Computed values

| Formula | Symmetry | Case | Functional | Remark | Defect formation energy [eV] |
|---|---|---|---|---|---|
| Y8CGe3Te4 | R-3m, no. 166 | neutral point defect Y_i, 32-atom supercell, referenced to the pure elements | r²SCAN | doubtful | 2.49 |
| EuRu2P2 | I4/mmm, no. 139 | neutral point defect P_Ru, 25-atom supercell, referenced to the pure elements | GGA-PBEsol | - | 2.75 |
| LaHg2Tl | Fm-3m, no. 225 | neutral point defect Tl_La, 32-atom supercell, referenced to the pure elements | GGA-PBEsol | - | 1.77 |
| Au12Ag3Cu | P4/mmm, no. 123 | neutral point defect Cu_Ag (site 1 of 2), 32-atom supercell, referenced to the pure elements | GGA-PBEsol | - | 0.15 |
| CaFeNiSi2 | I-4m2 | neutral Si-on-Fe antisite, 45-atom cell, from the pure elements | r²SCAN+rVV10 | - | 0.22 |
| Mg2Zn4SSe5 | P3m1, no. 156 | neutral point defect Zn_Mg (site 1 of 2), 48-atom supercell, referenced to the pure elements | HSE06 | doubtful: it includes the strain energy of another functional's geometry | 1.02 |
| TiW2NbSe8 | P-6m2 | neutral Nb-on-W antisite, 36-atom cell, from the pure elements | r²SCAN+rVV10 | - | -1.17 |
| GeSiC | P-3m1, no. 164 | neutral point defect Si_Ge, 24-atom supercell, referenced to the pure elements | LAK | doubtful: it includes the strain energy of another functional's geometry | -0.44 |
| BeInAlSe4 | I-4, no. 82 | neutral point defect Va_Be, 56-atom supercell, referenced to the pure elements | GGA-PBEsol | - | 2.98 |
| ordered In0.375Ga0.375Al0.25Sb | Cm, no. 8 | neutral point defect F_i, 48-atom supercell, referenced to the pure elements | PBEsol+D3(BJ) | doubtful: it includes the strain energy of another functional's geometry | -2.61 |
| Zr3MnAl3Si2 | P-62m | neutral Zr-on-Si antisite, 27-atom cell, from the pure elements | HSE06 | doubtful: it includes the strain energy of another functional's geometry | 4.74 |
| ordered W0.75Mo0.25Ge0.5Si1.5 | Pm, no. 6 | neutral point defect Va_Si (next to 1 Mo, 5 Si and 4 W), 24-atom supercell, referenced to the pure elements | TPSS | doubtful: it includes the strain energy of another functional's geometry | 3.24 |
| LaZrPd6 | P4/mmm, no. 123 | neutral point defect Va_Zr, 32-atom supercell, referenced to the pure elements | r²SCAN | - | 4.54 |
| Ba2Ti2O5 | P4/mmm | neutral Ti interstitial, 36-atom cell, from the pure elements | MACE-MPA-0 (machine-learned potential) | - | 3.92 |
| Pd2AgB | R3m | neutral Ag vacancy, 28-atom cell, from the pure elements | BEEF-vdW | doubtful: it includes the strain energy of another functional's geometry | 0.96 |
| Cs2BrClF2 | I4mm, no. 107 | neutral point defect Va_Cl, 30-atom supercell, referenced to the pure elements | GGA-PBEsol | - | 1.44 |
| ZrCo3Si2 | C2/m, no. 12 | neutral point defect H_i, 36-atom supercell, referenced to the pure elements | GGA-PBEsol | - | -0.20 |
| In2Ga2BAs5 | Cm, no. 8 | neutral point defect In_i, 50-atom supercell, referenced to the pure elements | r²SCAN+D3(BJ)-ATM | doubtful: it includes the strain energy of another functional's geometry | 1.77 |
| Ag7Cu2 | R-3, no. 148 | neutral point defect Cu_i, 36-atom supercell, Cu-rich conditions | SOGGA11 | doubtful: it includes the strain energy of another functional's geometry | 2.23 |
| BaCoO2 | P3_121, no. 152 | neutral point defect H_i, 36-atom supercell, referenced to the pure elements | r²SCAN | doubtful | -0.01 |
| Ba2Sr7 | P-3m1, no. 164 | neutral point defect Va_Ba, 36-atom supercell, Ba-rich conditions | r²SCAN | - | 0.93 |
| SrGd2Al2O7 | I4/mmm, no. 139 | neutral point defect Va_Al, 48-atom supercell, referenced to the pure elements | HSE06 | doubtful: it includes the strain energy of another functional's geometry | 14.31 |
| W2MoS4Te2 | - | neutral point defect Mo_Te (next to 1 Mo and 2 W) in a sheet, 27-atom supercell, referenced to the pure elements | HSE06 | doubtful: it includes the strain energy of another functional's geometry | 3.97 |
| anti-K2NiF4-type K4OBr2 | - | neutral point defect Va_O, 35-atom supercell, referenced to the pure elements | SevenNet-0+D3(BJ) (machine-learned potential) | - | 3.18 |
| Mo12IrNiAl2 | Pmm2, no. 25 | neutral point defect N_i, 32-atom supercell, referenced to the pure elements | GGA-PBEsol | - | 0.56 |
| filled skutterudite ThRu4P12 | - | neutral point defect Va_Ru, 34-atom supercell, referenced to the pure elements | GGA-PBEsol | - | 5.66 |
| LaRhNiSnAs | P4/nmm | neutral As-on-Rh antisite, 30-atom cell, from the pure elements | r²SCAN | - | 0.94 |
| Sc2RhGeSi | C2/m | neutral Ge vacancy, 30-atom cell, from the pure elements | PET-OMat-S (machine-learned potential) | - | 2.75 |
| HfZrAg | P4/nmm | neutral Zr vacancy, 24-atom cell, from the pure elements | GGA-PBEsol | - | 2.66 |
| CaRhCu4 | F-43m, no. 216 | neutral point defect Va_Cu, 24-atom supercell, referenced to the pure elements | r²SCAN | - | 0.97 |
| In3Ga4As7 | R3, no. 146 | neutral point defect Va_As (site 1 of 3), 28-atom supercell, referenced to the pure elements | LDA | doubtful: it includes the strain energy of another functional's geometry | 2.89 |
| MgIrCu2 | P4/mmm, no. 123 | neutral point defect O_i, 32-atom supercell, referenced to the pure elements | MS1 | doubtful: it includes the strain energy of another functional's geometry | -0.18 |